DFT results

According to LAK, F at O's lattice site in an m-ZrO<sub>2</sub>(010) stack between TiN(001) electrodes (at interface 1, 2.0 Å away from the last atomic plane of the electrode, bonded to 1×Ti and 2×Zr, 9.2×10¹³ cm⁻²) (remark: one site in one model; the oxide holds a little charge at the Fermi level; only its sign was checked against measurements) has a ΔΦ<sub>B</sub>,n (> 0 when the effective work function increases) of -0.09 eV. At the DD-r²SCAN level, the Ga<sub>As</sub> defect in CuAu-I ordered In<sub>0.5</sub>Ga<sub>0.5</sub>As (overall spin moment 0 μB when the defect charge is 0, 1 μB when it is -1) shows a generalized coordinate change ΔQ, charge states 0/-1 of 4.18 amu^½ Å and a maximum ionic displacement between the 0 and -1 charge states of 0.16 Å. At the r²SCAN on HSE06 geometries level, the Al<sub>Ga</sub>–V<sub>Ga</sub> pair in monoclinic gallia (charge -1, spin 1, on the Ga site with 4 O at a mean 1.84 Å and the Ga site with 4 O at a mean 1.84 Å, about C2h symmetry, nucleus: Ga with 4 O at 1.82 to 1.88 Å, 3.23 Å from the atom with the most spin, mean of 4 alike) shows an e²qQ/h for ⁶⁹Ga of 15.0 MHz and a site spin magnetisation (Voronoi-cell integration) of -0.001 electrons. At the DFT (r2SCAN) level, an unsupported Ø 0.46 nm nanowire with [100] axial orientation, made of tungsten disilicide (WSi<sub>2</sub>) (I4/mmm, no. 139) (4 atoms per unit cell, composition W<sub>2</sub>Si<sub>2</sub>) shows a bond deficit of the ideal cut normalised to the bulk bond count (r<sub>cut</sub> = 3.13 Å) of 55 % and a share of atoms with fewer nearest neighbours than in the bulk (ideal cut) of 100 %. According to rev-vdW-DF2, NH3 adsorbed on Al/Ir-terminated IrAl(110) has a minimum bond length from adsorbed-species nitrogen to surface iridium of 2.21 Å and a r(N–H) within the adsorbate of 1.02 Å. According to scalar-relativistic PBE0, the calcium–osmium neutral-atom pair in isolation (lowest state found, referenced to the free atoms) (remark: not checked against measurements; lacks spin-orbit coupling, which matters here) has a potential energy of interaction with the atoms 1 Å apart of 136.0 eV, a potential energy of interaction with the atoms 1.1 Å apart of 83.80 eV, a potential energy of interaction with the atoms 1.2 Å apart of 51.57 eV, a potential energy of interaction with the atoms 1.3 Å apart of 31.21 eV, a potential energy of interaction with the atoms 1.4 Å apart of 18.36 eV and a potential energy of interaction with the atoms 1.5 Å apart of 10.43 eV. According to r²SCAN+rVV10, the reaction MoF6 → MoF5* + F* at a full inhibitor layer of aniline (bound by aniline → C6H6N* + ½ H2; 4.5 per nm²) on bare TiN(100) (1.78 nm² cell) has an interatomic distance between the reacting molybdenum and fluorine atoms at the transition state of 2.59 Å and an interatomic distance between the reacting fluorine and titanium atoms at the transition state of 1.85 Å. At the RPBE//rev-vdW-DF2 level, decomposition of adsorbed CH<sub>2</sub>CH(C)C(CCH)CHC to adsorbed CH<sub>2</sub>CHC(CCH)CHC and adsorbed atomic carbon on the Ru(10-15) surface (remark: not checked against measurements) shows a reaction energy for separately adsorbed reactants and products of -1.13 eV.